Computed values

Compound  Functional  Remark  Result
melt-quenched amorphous GeSbTeS (atomic ratio Ge:Sb:Te:S = 35:21:13:31)  r2SCAN+rVV10  a learned potential made the glass; this method failed its lab check; its conductivities tend to be low  Allen-Feldman thermal conductivity (600 K) 0.180 W/(m K)
amorphous Ge5Te52Se43  r2SCAN+rVV10  a learned potential made the glass; this method failed its lab check; its conductivities tend to be low  Allen-Feldman thermal conductivity (100 K) 0.125 W/(m K); Allen-Feldman thermal conductivity (150 K) 0.129 W/(m K); Allen-Feldman thermal conductivity (200 K) 0.130 W/(m K); Allen-Feldman thermal conductivity (250 K) 0.131 W/(m K); Allen-Feldman thermal conductivity (400 K) 0.132 W/(m K); Allen-Feldman thermal conductivity (500 K) 0.132 W/(m K)
amorphous As5Te58S37  r2SCAN+rVV10  a learned potential made the glass; this method failed its lab check; its conductivities tend to be low  Allen-Feldman thermal conductivity (600 K) 0.144 W/(m K)
melt-quenched amorphous Y–Al–La–O (31.6 at.% Y, 6.4 at.% Al, 2 at.% La and 60 at.% O)  r2SCAN+rVV10  a learned potential made the glass; this method failed its lab check; its conductivities tend to be low  Allen-Feldman thermal conductivity (100 K) 0.477 W/(m K); Allen-Feldman thermal conductivity (150 K) 0.651 W/(m K); Allen-Feldman thermal conductivity (200 K) 0.765 W/(m K); Allen-Feldman thermal conductivity (250 K) 0.840 W/(m K); Allen-Feldman thermal conductivity (400 K) 0.950 W/(m K); Allen-Feldman thermal conductivity (500 K) 0.981 W/(m K)
melt-quenched amorphous GeTeSe (atomic ratio Ge:Te:Se = 15:10:75)  r2SCAN+rVV10  a learned potential made the glass; this method failed its lab check; its conductivities tend to be low  Allen-Feldman thermal conductivity (600 K) 0.129 W/(m K)
melt-quenched amorphous Hf–Al–O–N (34.5 at.% Hf, 4.7 at.% Al, 30.4 at.% O and 30.4 at.% N)  r2SCAN+rVV10  a learned potential made the glass; this method failed its lab check; its conductivities tend to be low  Allen-Feldman thermal conductivity (600 K) 0.961 W/(m K)
melt-quenched amorphous Nb–Zr–Y–Sc–O (11.4 at.% Nb, 10 at.% Zr, 6.7 at.% Y, 5.4 at.% Sc and 66.6 at.% O)  r2SCAN+rVV10  a learned potential made the glass; this method failed its lab check; its conductivities tend to be low  Allen-Feldman thermal conductivity (100 K) 0.473 W/(m K); Allen-Feldman thermal conductivity (150 K) 0.664 W/(m K); Allen-Feldman thermal conductivity (200 K) 0.800 W/(m K); Allen-Feldman thermal conductivity (250 K) 0.896 W/(m K); Allen-Feldman thermal conductivity (400 K) 1.05 W/(m K); Allen-Feldman thermal conductivity (500 K) 1.09 W/(m K)
melt-quenched amorphous Sn–Ga–Zn–O (23.1 at.% Sn, 9.7 at.% Ga, 3.2 at.% Zn and 64 at.% O)  r2SCAN+rVV10  a learned potential made the glass; this method failed its lab check; its conductivities tend to be low  Allen-Feldman thermal conductivity (100 K) 0.444 W/(m K); Allen-Feldman thermal conductivity (150 K) 0.599 W/(m K); Allen-Feldman thermal conductivity (200 K) 0.707 W/(m K); Allen-Feldman thermal conductivity (250 K) 0.783 W/(m K); Allen-Feldman thermal conductivity (400 K) 0.903 W/(m K); Allen-Feldman thermal conductivity (500 K) 0.939 W/(m K)
amorphous Ge5Te76Se19  r2SCAN+rVV10  a learned potential made the glass; this method failed its lab check; its conductivities tend to be low  Allen-Feldman thermal conductivity (100 K) 0.131 W/(m K); Allen-Feldman thermal conductivity (150 K) 0.135 W/(m K); Allen-Feldman thermal conductivity (200 K) 0.136 W/(m K); Allen-Feldman thermal conductivity (250 K) 0.137 W/(m K); Allen-Feldman thermal conductivity (400 K) 0.138 W/(m K); Allen-Feldman thermal conductivity (500 K) 0.138 W/(m K)
melt-quenched amorphous GeAsSe (atomic ratio Ge:As:Se = 31:14:55)  r2SCAN+rVV10  a learned potential made the glass; this method failed its lab check; its conductivities tend to be low  Allen-Feldman thermal conductivity (100 K) 0.149 W/(m K); Allen-Feldman thermal conductivity (150 K) 0.160 W/(m K); Allen-Feldman thermal conductivity (200 K) 0.164 W/(m K); Allen-Feldman thermal conductivity (250 K) 0.167 W/(m K); Allen-Feldman thermal conductivity (400 K) 0.169 W/(m K); Allen-Feldman thermal conductivity (500 K) 0.170 W/(m K)
melt-quenched amorphous GeTeSe (atomic ratio Ge:Te:Se = 44:28:28)  r2SCAN+rVV10  a learned potential made the glass; this method failed its lab check; its conductivities tend to be low  Allen-Feldman thermal conductivity (600 K) 0.174 W/(m K)
melt-quenched amorphous Al–Mg–Ta–O (32.1 at.% Al, 5.6 at.% Mg, 2.4 at.% Ta and 59.8 at.% O)  r2SCAN+rVV10  a learned potential made the glass; this method failed its lab check; its conductivities tend to be low  Allen-Feldman thermal conductivity (100 K) 0.517 W/(m K); Allen-Feldman thermal conductivity (150 K) 0.822 W/(m K); Allen-Feldman thermal conductivity (200 K) 1.06 W/(m K); Allen-Feldman thermal conductivity (250 K) 1.23 W/(m K); Allen-Feldman thermal conductivity (400 K) 1.51 W/(m K); Allen-Feldman thermal conductivity (500 K) 1.61 W/(m K)
melt-quenched amorphous Si–Al–Zr–O (19.7 at.% Si, 11.3 at.% Al, 4.2 at.% Zr and 64.8 at.% O)  r2SCAN+rVV10  a learned potential made the glass; this method failed its lab check; its conductivities tend to be low  Allen-Feldman thermal conductivity (100 K) 0.436 W/(m K); Allen-Feldman thermal conductivity (150 K) 0.611 W/(m K); Allen-Feldman thermal conductivity (200 K) 0.735 W/(m K); Allen-Feldman thermal conductivity (250 K) 0.824 W/(m K); Allen-Feldman thermal conductivity (400 K) 0.982 W/(m K); Allen-Feldman thermal conductivity (500 K) 1.04 W/(m K)
amorphous Si91Al9 oxynitride with 73% N  r2SCAN+rVV10  a learned potential made the glass; this method failed its lab check; its conductivities tend to be low  Allen-Feldman thermal conductivity (600 K) 1.72 W/(m K)
melt-quenched amorphous Si:H (88 at.% Si and 12 at.% H, ρ = 2.167 g/cm³)  r2SCAN+rVV10  a learned potential made the glass; this method failed its lab check; its conductivities tend to be low  Allen-Feldman thermal conductivity (100 K) 0.394 W/(m K); Allen-Feldman thermal conductivity (150 K) 0.510 W/(m K); Allen-Feldman thermal conductivity (200 K) 0.575 W/(m K); Allen-Feldman thermal conductivity (250 K) 0.614 W/(m K); Allen-Feldman thermal conductivity (400 K) 0.665 W/(m K); Allen-Feldman thermal conductivity (500 K) 0.678 W/(m K)
amorphous Zr2Al2O7  r2SCAN+rVV10  a learned potential made the glass; this method failed its lab check; its conductivities tend to be low  Allen-Feldman thermal conductivity (600 K) 1.35 W/(m K)
amorphous Si36N28C20H16 at 2.019 g/cm³  r2SCAN+rVV10  a learned potential made the glass; this method failed its lab check; its conductivities tend to be low  Allen-Feldman thermal conductivity (100 K) 0.316 W/(m K); Allen-Feldman thermal conductivity (150 K) 0.483 W/(m K); Allen-Feldman thermal conductivity (200 K) 0.608 W/(m K); Allen-Feldman thermal conductivity (250 K) 0.700 W/(m K); Allen-Feldman thermal conductivity (400 K) 0.860 W/(m K); Allen-Feldman thermal conductivity (500 K) 0.915 W/(m K)
melt-quenched amorphous Hf–Al–Zr–O (20.7 at.% Hf, 6.9 at.% Al, 6.9 at.% Zr and 65.5 at.% O)  r2SCAN+rVV10  a learned potential made the glass; this method failed its lab check; its conductivities tend to be low  Allen-Feldman thermal conductivity (100 K) 0.416 W/(m K); Allen-Feldman thermal conductivity (150 K) 0.594 W/(m K); Allen-Feldman thermal conductivity (200 K) 0.732 W/(m K); Allen-Feldman thermal conductivity (250 K) 0.833 W/(m K); Allen-Feldman thermal conductivity (400 K) 1.00 W/(m K); Allen-Feldman thermal conductivity (500 K) 1.05 W/(m K)
melt-quenched amorphous In–Ga–Hf–O (30.6 at.% In, 5.1 at.% Ga, 3.5 at.% Hf and 60.7 at.% O)  r2SCAN+rVV10  a learned potential made the glass; this method failed its lab check; its conductivities tend to be low  Allen-Feldman thermal conductivity (600 K) 0.891 W/(m K)
amorphous Si81Y13La6 oxide  r2SCAN+rVV10  a learned potential made the glass; this method failed its lab check; its conductivities tend to be low  Allen-Feldman thermal conductivity (100 K) 0.392 W/(m K); Allen-Feldman thermal conductivity (150 K) 0.532 W/(m K); Allen-Feldman thermal conductivity (200 K) 0.629 W/(m K); Allen-Feldman thermal conductivity (250 K) 0.700 W/(m K); Allen-Feldman thermal conductivity (400 K) 0.831 W/(m K); Allen-Feldman thermal conductivity (500 K) 0.879 W/(m K)
amorphous As7Ge7S43Te43  r2SCAN+rVV10  a learned potential made the glass; this method failed its lab check; its conductivities tend to be low  Allen-Feldman thermal conductivity (600 K) 0.141 W/(m K)
melt-quenched amorphous Sn–Zn–Ga–O (16.3 at.% Sn, 15.5 at.% Zn, 8 at.% Ga and 60.2 at.% O)  r2SCAN+rVV10  a learned potential made the glass; this method failed its lab check; its conductivities tend to be low  Allen-Feldman thermal conductivity (600 K) 0.920 W/(m K)
amorphous Si13Se87  r2SCAN+rVV10  a learned potential made the glass; this method failed its lab check; its conductivities tend to be low  Allen-Feldman thermal conductivity (600 K) 0.127 W/(m K)
amorphous La61Si20Hf14Ta5 oxide  r2SCAN+rVV10  a learned potential made the glass; this method failed its lab check; its conductivities tend to be low  Allen-Feldman thermal conductivity (100 K) 0.375 W/(m K); Allen-Feldman thermal conductivity (150 K) 0.492 W/(m K); Allen-Feldman thermal conductivity (200 K) 0.571 W/(m K); Allen-Feldman thermal conductivity (250 K) 0.625 W/(m K); Allen-Feldman thermal conductivity (400 K) 0.707 W/(m K); Allen-Feldman thermal conductivity (500 K) 0.732 W/(m K)